Computed values

rVV10 run on orthorhombic S4SnZr in Pmc21 finished: bulk modulus = 36 GPa
HSE06+D3(BJ) run on monoclinic Mo3Te8W in Pm finished: formation energy = -0.3 eV/atom